CaY2ZrO6 (R3), Y_Ca, under the most favorable growth conditions for the defect / r²SCAN with HSE06 band edges / energy of defect formation with the Fermi level at the gap centre -1.43 eV
Ti4GeSi7 (I212121), dilute-limit As incorporation / r2SCAN (remark: it replaces Ge; with a chemical potential of 0.0 eV for the replaced atom) / heat of solution ΔH_sol from the pure element -0.39 eV
AgAl3As2Te2 (P-4m2), Te_Al, 2f position, fractional coordinates 0.5, 0.5, 0.28, optimal growth conditions for forming this defect / r²SCAN+rVV10 with HSE06 band edges / formation energy at the VBM for charge state +1 1.70 eV / formation energy at the VBM for charge state 0 2.08 eV / formation energy at the VBM for charge state -1 2.52 eV / formation energy at the VBM for charge state -2 3.81 eV / formation energy at the VBM for charge state -3 5.50 eV
GdTaxNb1−xO4 (x = 0.5) (C2/c), random solid solution / r2SCAN / formation energy from the elements -3.5 eV per atom
InP, interstitial O (O_i) diffusion, neutral / RPA+ on r²SCAN's orbitals / 3D migration barrier 2.25 eV
Sr2PdSi (R3m) / r²SCAN+rVV10 / monolayer strain on release from the crystal 2.2 % / centre-to-centre layer separation in the crystal 8.18 Å / closest atomic contact between neighboring layers 4.78 Å
GdAgSi (P-62m), Ag migration by the interstitial mechanism, path: the easiest / r²SCAN on a learned potential's paths / diffusion energy barrier 0.25 eV
BaSF (C2/m), (111) surface, ending in SF over 2 Ba / r2SCAN / filled surface-state level above E_v 0.16 eV / directionally averaged tensile surface stress 1.0 N/m